Simulation summary

| formula | symmetry | case | functional | remark | result |
|---|---|---|---|---|---|
| C | Fd-3m | Mg on C's site next to interstitial C, charge -2, C1 but nearly Cs symmetry, local vibrational mode: the highest of 2 found about its light atoms, mostly of atoms other than the defect's C | r2SCAN | the defect has a further local mode, which wasn't calculated | wave number within the harmonic approximation 1633 cm^-1; harmonic frequency for ¹³C substituted for ¹²C on a single nearby C atom 1598 cm^-1 |
| gaseous BeF | - | name: beryllium monofluoride | binary-encounter-Bethe (BEB) theory on G0W0 levels//ωB97X-D3(BJ) | not checked against measurements | total electron ionization cross section at 10 eV 0.106 Å²; total electron ionization cross section at 12 eV 0.346 Å²; total electron ionization cross section at 15 eV 0.644 Å²; total electron ionization cross section at 20 eV 1.26 Å²; total electron ionization cross section at 30 eV 2.15 Å²; total electron ionization cross section at 50 eV 2.87 Å² |
| bare Cu(111) surface | - | N atom (bonded to 2 C and Hf, and to Cu of the surface; one of 3 alike) of intact adsorbed HfCp(NMe2)3, adsorbed at an areal density of 0.67/nm² | RPBE ΔSCF on r²SCAN+rVV10 geometries | not checked against measurements | core-level N 1s binding-energy shift (relative to N bonded to 2 C and Hf in gaseous HfCp(NMe2)3, a mean over 3 such atoms, after adding the adsorbate-free surface's work function) 0.36 eV |
| reaction SiI* + H* → HI* + Si* on Mo/Si-terminated tetragonal MoSi2(110) | - | - | rev-vdW-DF2 | not checked against measurements | reaction energy with each species adsorbed separately 0.82 eV |
| clean (111) surface of silicon in its 2×2 adatom reconstruction | - | reaction Ga(C2H5)3(g) → Ga(C2H5)2* + C2H5* (dissociative adsorption; Ga(C2H5)2 goes to the Si rest atom and C2H5 to the Si adatom) at an adatom and the nearest rest atom (bare Si and bare Si), cell cross-section 1.54 nm² parallel to the surface | transition-state theory on HSE06-D3(BJ)//r²SCAN+rVV10 | r2SCAN+rVV10 missed its lab check on barriers | log10(k/s⁻¹) from the adsorbed state at 400 °C 11.1; log10(k/s⁻¹) from the adsorbed state at 600 °C 11.5; log10(k/s⁻¹) from the adsorbed state at 800 °C 11.7; log10(k/s⁻¹) from the adsorbed state at 1000 °C 11.9 |
| hydroxylated α-Al2O3(0001), with 15.3 bridging OH per nm² | - | reaction O-H* + GeBr4 → O-GeBr3* + HBr (first ligand exchange), 1.37 nm² cell | RPBE//r²SCAN+rVV10 | r2SCAN+rVV10 missed its lab check on barriers; a lower path may exist; the saddle covers only part of the step | energy barrier relative to the adsorbed reactants 1.41 eV; TS energy relative to isolated reactants 1.63 eV; overall Ea (max. rise from any state to a later state, incl. desorption) 1.63 eV |
| a-GaZnO (Ga:Zn = 2:1) | - | O atom (bonded to 2 Ga and 1 Zn at 1.84 to 1.90 Å), quenched structure 7, no defects | r²SCAN with semicore states | such values missed their lab check; a learned potential made the glass | C_Q(¹⁷O) 5.40 MHz |
| cristobalite-like germanium diselenide | I-42d, no. 122 | Au incorporated on the Ge sublattice | r²SCAN+rVV10 | the spin is unsure | m_loc(Au), q = +2, PAW-sphere projection 0.14 μB; m_loc(Au), q = 0, PAW-sphere projection 0.10 μB; m_loc(Au), q = -2, PAW-sphere projection 0.24 μB |